Simulation summary

| Compound | Space group | Method | Mean atomic volume [Å3/atom] |
|---|---|---|---|
| NbZnPt2 | P4/mmm | PBEsol | 15 |